Computed values

Task: estimate the RPBE//r2SCAN+rVV10 result for the reaction Hf(HCOO)3* + F* + HCOOH(g) → Hf(HCOO)4* + HF(g) at a top Hf atom (originally bonded to 6 F) on HfF4 (amorphous) (1.39 nm² cell) (remark: not checked against measurements; one site of one small amorphous model).
Answer: ΔE of ligand uptake 0.59 eV

Task: estimate the HSE06-D3(BJ)//r2SCAN+rVV10 result for the reaction ZrCl2* + 2 F* → Zr vacancy + ZrF2Cl2(g) at a top Zr atom (originally bonded to 6 F) on β-phase ZrF4(100) (1.54 nm² cell) (remark: not checked against measurements).
Answer: desorption energy of the etching product 2.96 eV

Q: What does LAK give for orthorhombic LaNi5P3 (space group Cmcm) (r2SCAN structure, axes a < c < b)?
A: The resistivity–mean free path product for transport along a, constant-λ approximation is 14.6 ×10⁻¹⁶ Ω m², the (ρ₀λ)_b, constant mean free path is 21.3 ×10⁻¹⁶ Ω m², the product of bulk resistivity and electron mean free path for current along c, with constant mean free path is 20.0 ×10⁻¹⁶ Ω m² and the resistivity-mean free path product ρλ in the constant-λ approximation (from the orientationally averaged conductivity) is 18.2 ×10⁻¹⁶ Ω m².

Q: What does HSE06 on r2SCAN geometries give for an O atom (bonded to 1 In, 2 Ga and 1 Zn; 2.96 Å from the defect) at interstitial H (charge +1; as a hydroxyl; nearest metals Zn at 2.3 Å, Zn at 2.3 Å, Zn at 2.5 Å, In at 2.6 Å and In at 2.7 Å) in amorphous multicomponent oxide with In, Ga and Zn cations in a mole ratio of 3:1:2 (remark: such values missed their lab check; a learned potential made the glass)?
A: The ¹⁷O quadrupolar coupling constant C_Q is 1.85 MHz.

Task: estimate the HSE06 ΔSCF on r2SCAN geometries result for a Zn atom (neighbours O at 1.87, 2.10, 2.21 and 2.30 Å; H at 1.67 Å; nearest metal Zn at 2.62 Å; 1.67 Å from the defect) at interstitial H (charge -1; as H on metal; nearest metals Zn at 1.7 Å, Zn at 1.7 Å, Zn at 2.4 Å, Zn at 2.5 Å and Zn at 3.0 Å) in a-InGaZnO4 obtained at a quenching rate of 270 K ps⁻¹ (remark: not checked against measurements; a learned potential made the glass; usually not the lowest form at this charge; without the cell's charged background, about 0.2 eV higher per unit of positive charge).
Answer: ΔBE(Zn 2p) relative to the Zn mean in the defect-free film -0.22 eV

Q: What does rev-vdW-DF2 give for the elementary step cyclo[CH(O)CH2CH2CHCHCH2CH2CH]* → 1,5-COD* + O* over Ir(111) (cod: 1,5-cyclooctadiene) (remark: this method missed its lab check)?
A: The activation barrier relative to the adsorbed reactant is 0.99 eV.

Q: What does r2SCAN-D4//ωB97X-D3(BJ) give for gaseous TeH(vinyl) (name: hydrido(vinyl)tellurium) (remark: not checked against measurements)?
A: The vertical ionisation energy (VIE) is 8.21 eV and the AIE is 8.04 eV.

Task: estimate the r2SCAN result for Sc incorporated on the La sublattice (ScLa) in hexagonal lanthanum sesquioxide (in its lowest form at each charge) (remark: the supercell may bias an open shell's anisotropy; unreliable, as a carrier is only weakly bound; not checked against measurements).
Answer: algebraically smallest eigenvalue of Pij, the elastic dipole tensor, in the -1 charge state with EF at the valence-band edge (positive if the crystal expands) -4.1 eV, middle of the three eigenvalues of the elastic dipole P, charge state q = -1, Fermi level pinned at the VBM, P > 0 for expansion -2.9 eV and most positive principal value of the elastic dipole tensor for charge state -1, Fermi level pinned at the VBM (positive for an expansive defect) -2.4 eV

Task: estimate the LAK on r2SCAN geometries result for an O atom (bonded to 3 In; 3.95 Å from the defect) at interstitial H (charge -1; as a hydroxyl; nearest metals In at 2.4 Å, In at 2.5 Å, In at 2.6 Å, Ga at 2.8 Å and In at 3.1 Å) in non-crystalline In-Ga oxide of metal composition In:Ga = 2:1 (remark: such values missed their lab check; a learned potential made the glass; the structure isn't a minimum in HSE06; it may ionize in a larger cell; metals trap two of the electrons, and in HSE06 such forms are almost never as stable as charge +1).
Answer: ¹⁷O quadrupolar coupling constant C_Q 3.43 MHz

Q: What does harmonic transition-state theory on RPBE//rev-vdW-DF2 give for the dissociation of adsorbed SiH2F2 into adsorbed SiHF2 and H on Rh(111) (remark: it probably has a faster way to split; no saddle was found on the path; a reactant or product has no intact minimum)?
A: The log10 of the reverse rate constant in s⁻¹ at 300 °C, per site at unit coverages is 5.0.

Task: estimate the optB88-vdW//r2SCAN+rVV10 result for MoCl5 adsorbed on a full inhibitor layer of butylphosphonic acid (bound by BuPO3H2 + OH* → PC4H10O3* + H2O; 4.7 per nm²) on amorphous Ta2O5 with 4.7 OH per nm² (1.27 nm² cell) (remark: not checked against measurements; one patch of a glass that a learned potential made; the slab has a lower form).
Answer: adsorption energy of the intact molecule, negative when bound -0.81 eV

Q: What does ωB97M-V//ωB97X-D3(BJ) give for the gas-phase unimolecular decomposition of the IrCl3(OH) cation to the IrCl3 cation and neutral OH (remark: not checked against measurements; a ground state's spin is unsure)?
A: The ΔE_diss(0 K) is 2.56 eV.

Task: estimate the PBE0-D3(BJ)//ωB97X-D3(BJ) result for the gas-phase ion-pair formation e⁻ + Htfac → CF3C(OH)CHCO⁻ (rearranged) + CH3⁺ + e⁻ (parent molecule: trifluoroacetylacetone (enol)) (remark: not checked against measurements).
Answer: thermodynamic energy threshold E_thr at 0 K 10.32 eV

Q: What does r2SCAN+rVV10 with PBEsol's Born charges and ε∞ give for TiO2 (anatase, 8 f.u.) with 4 of the Ti sites occupied by Y and 2 of the O sites vacant (lowest arrangement found, stress-free, space group C2/c, the ideal anatase cell's axes a ≤ b, single domain at 0 K and fixed strain) (remark: this method missed its lab check; the anatase cell is probably only metastable; the anatase cell is partly reconstructed)?
A: The smallest eigenvalue of the static dielectric tensor is 10.8, the intermediate principal static relative permittivity is 11.0 and the static dielectric constant κ along the highest-permittivity principal axis is 17.5.

Task: estimate the ωB97X-D3(BJ) result for the gas-phase oxidative addition RhCl(PF3)2 + Si2H6 → Rh(SiH3)2Cl(PF3)2 (remark: the bond is only partly broken in the product).
Answer: silicon–silicon distance for the ruptured bond in the reaction product 2.82 Å, bond order (Mayer) of the cleaved silicon–silicon bond in the reaction product 0.20, d(Rh–Si) of the new bond in the product 2.32 Å, MBO of the newly formed Rh–Si bond in the product 0.91 and Hirshfeld charge at the Rh center of the product 0.06 e

Task: estimate the HISS result for a N3≡Ga• dangling bond near the SiO2/GaN(1-100) interface (0.7 Å into the GaN from interface 1, total charge 0, reaction: Ga• + H2 → Ga-H + H) (remark: one path at one site in one model; not checked against measurements).
Answer: IS energy referenced to the separated reactants, neutral dangling bond and gas-phase H2 0.39 eV and reaction energy for infinitely separated reactants and products 1.07 eV

Q: What does PBE0-D3(BJ)/SMD//B3LYP-D4 give for Si–O bond cleavage in Si(OH)F2-OSiH3 (a cluster model of SiO2) by aqueous F⁻ in the presence of NH4⁺ (3 further explicit waters, etchant at 1 mol/L, its parts already together, associative path) (remark: this method missed its lab check)?
A: The Gibbs free energy of the reactant complex relative to the separated reactants at 25 °C is 4.8 kJ mol⁻¹, the free energy of the Si–F bond-forming transition state TS1 relative to the isolated reactants at 25 °C is 21.8 kJ mol⁻¹, the ΔG of the first intermediate (adduct) vs. separated reactants at 25 °C is -8.5 kJ mol⁻¹, the ΔG_TS2 relative to the free reactants (Si-O bond forming, T = 25 °C) is 26.1 kJ mol⁻¹, the ΔG of the second intermediate vs. separated reactants (adduct, 25 °C) is 22.4 kJ mol⁻¹ and the free energy of the third transition state (3 hydrogen transfers) relative to the isolated reactants at 25 °C is 50.1 kJ mol⁻¹.

Task: estimate the LDA result for antipolar orthorhombic (Pbca) ZrO2 (clamped to the polar phase's (111) plane at 0% biaxial strain, in its own lowest orientation) (remark: not checked against measurements).
Answer: theoretical energy band gap 3.83 eV

Q: What does RPBE ΔSCF on r2SCAN+rVV10 geometries give for an N atom (bonded to 2 C and Si) of intact adsorbed SiH3(NiPr2) on pristine Cu(111) (coverage 1.14 per nm²) (remark: its lab check passed, but had no case like this; at best metastable, as a reacted form is lower)?
A: The N 1s BE (vs. EF, one-point calibration to experiment) is 398.11 eV.

Task: estimate the r2SCAN result for Zr on Ga's site at the extrinsic stacking fault on (0001) in GaN (space group P63mc) (charge +1).
Answer: Bader charge on Zr at the site closest to the fault plane 2.30 e, dNN(Zr), site closest to fault plane 2.05 Å, QTAIM charge of Zr at a site remote from the fault 2.32 e and nearest-neighbor distance of Zr far from the fault 2.052 Å

Q: What does ωB97M-V/SMD//B3LYP-D4 give for F⁻ attack on a Si(OH)F2-OSiH3 cluster representing SiO2 with Si–O bond rupture in aqueous medium (2 further explicit waters, etchant at 1 mol/L, associative path) (remark: this method missed its lab check)?
A: The Gibbs free energy of activation ΔG‡ at 25 °C for the greatest climb from the reactants or any previously reached minimum is 74.1 kJ mol⁻¹, the log10 k (Eyring, per bond, k in s⁻¹, 25 °C, 1 M etchant) is -0.2 and the log_10 of the second-order transition-state theory rate constant per bond in M⁻¹ s⁻¹ (25 °C, dilute limit) is 5.1.

Task: estimate the PBEsol result for the polar Pca2₁ phase of Hf0.5Zr0.5O2 with 6.25 cat.% Ga and compensating vacancies on 1.56% of O sites (stress-free, one quasi-random Hf15Zr15Ga2O63 cell, single domain, axis 1 the long one and 3 along the polarization as counted from fluorite) (remark: not checked against measurements).
Answer: C11 328 GPa, C22 375 GPa, C33 380 GPa, C23 129 GPa, C13 104 GPa and C12 132 GPa

Q: What does r2SCAN give for cubic titanium(III) nitride (space group Fm-3m) (in shear on (111) along [-1-12], other stresses relaxed) (remark: past the first instability in r2SCAN)?
A: The lowest phonon frequency on a small supercell's q-grid at shear strain γ = 17.5% (zone-center acoustic modes omitted, negative for an unstable mode) is -1.96 THz and the lowest phonon frequency on a small supercell's q-grid at shear strain γ = 21% (zone-center acoustic modes omitted, negative for an unstable mode) is -4.10 THz.

Task: estimate the rev-vdW-DF2//r2SCAN+rVV10 result for GaEt3 adsorbed on Si(100)-(2×1), with one H on each dimer atom (coverage 0.85 per nm², intact) (remark: not checked against measurements).
Answer: adsorption energy (negative if bound) -0.61 eV

Task: estimate the ωB97M-V with measured sublimation enthalpies and rev-vdW-DF2's formation energy of the solid result for the reaction 1/2 [Cu(iPr-amd)]2(g) + 3 Al(CH3)3(g) → CuAl2(s) + Al(iPr-amd)(CH3)2(g) + 7/4 C2H4(g) + 7/2 CH4(g) (iPr-amd: N,N'-diisopropylacetamidinate) (remark: this method missed its lab check).
Answer: heat of reaction at 298 K (ΔH) -2.63 eV

Q: What does RPBE give for substitutional Cu on the Si sublattice at the Σ5 (310)/[001] STGB in fluorite NiSi2 (one solute atom per 0.92 nm²) (remark: not checked against measurements; the fracture surfaces are metastable; the cut leaves faces that lie above the crystal's plain ones)?
A: The change in ideal work of separation per segregant atom, Rice-Wang thermodynamic model, segregant at its most favourable site on either fracture surface (negative if embrittling) is -0.31 eV.

Q: What does r2SCAN+rVV10 give for an unsupported (010) nanosheet comprising 6 cationic layers of m-Hf0.5Zr0.5O2 (P21/c) (Hf and Zr in alternate planes, with 2 NH3 taken up on each face per 27 Å² cell) (remark: the same calculation in HSE06 missed its lab check; sensitive to the arrangement of H; the k-mesh can miss a band edge)?
A: The bulk-based ionization potential (IP) of the surface with higher E_vac is 4.80 eV and the ionisation energy I from bulk Ev at the face with lower E_vac is 4.72 eV.

Task: estimate the r2SCAN result for a Ga atom (bonded to 3 O and 1 H; to 4 O without the defect; 1.42 Å from the defect) at an O vacancy holding one H (charge -1; as H on metal; the missing O was bonded to 1 In, 1 Ga and 1 Zn; nearest metals Ga at 1.4 Å, In at 1.8 Å, Zn at 2.2 Å, In at 3.2 Å and Zn at 3.3 Å) in amorphous multicomponent oxide with In, Ga and Zn cations in a mole ratio of 4:2:3 (remark: such values missed their lab check; a learned potential made the glass; it may ionize in a larger cell; metals trap two of the electrons, and in HSE06 such forms are almost never as stable as charge +1).
Answer: gallium-71 quadrupolar coupling C_Q -13.2 MHz and ηQ 0.27

Task: estimate the rev-vdW-DF2 result for atomic H adsorbed on Mo(110) precovered with 10.7 H per nm² (1.12 nm² cell).
Answer: net charge of the adsorbed species by Bader analysis -0.44 e, work function change upon adsorption, ΔΦ 0.00 eV and upper end of the adsorbate's harmonic vibrational spectrum 1257 cm^-1

Task: estimate the rev-vdW-DF2 result for Sb_Si in PtSi(011) (Si termination, depth 5.1 Å) (axes b < a < c).
Answer: z(Sb) − z(top atoms of clean surface) -5.05 Å, Δr(Sb) relative to the lattice site 0.07 Å, Sb–Pt nearest-neighbour distance 2.62 Å, Sb–Si nearest-neighbour distance 3.04 Å, Bader charge on Sb 0.75 e and maximum atomic displacement d_max in the host 0.27 Å

Task: estimate the r2SCAN+rVV10 result for the reaction Si-CH3 + HCl → Si-Cl + CH4 of one molecule with one Si-CH3 bond in low-k organosilicate glass (SiCOH) with a 1:1 CH3:Si ratio (Si22C22O33H66 supercell) (at one 1.85 Å bond picked for a low transition state, with the attacked Si bonded to 2 O and 2 C, and the leaving C to 3 H and 1 Si at angles of 111°, 111° and 113° to the bond) (remark: the glass is a bond-switching model).
Answer: theoretical band gap at Γ of the host cell before the molecule is added 5.89 eV, theoretical supercell band gap at Γ with the unreacted molecule nearby 5.94 eV, theoretical HOMO–LUMO gap of the transition-state cell at Γ 4.97 eV and theoretical Γ-point band gap of the product supercell 5.94 eV

Q: What does DD-PBE0 on HSE06 geometries give for the Sn–B complex (SnSi–BSi) in low quartz (silicon(IV) oxide) (charge 0, spin 1/2, about C1 symmetry, nucleus: Si with 4 O at 1.60 to 1.62 Å, 3.44 Å from the atom with the most spin) (remark: the isotropic part lacks core polarization)?
A: The isotropic HFCC of ²⁹Si is 0.82 MHz and the anisotropic HF interaction constant b for ²⁹Si (defined by A∥ = a + 2b) is -0.29 MHz.